| crystal | symmetry | functional | computed bandgap [eV] |
|---|---|---|---|
| CaMnIn2Cl6 | R-3 | DFT-HSE06 | 4.4 |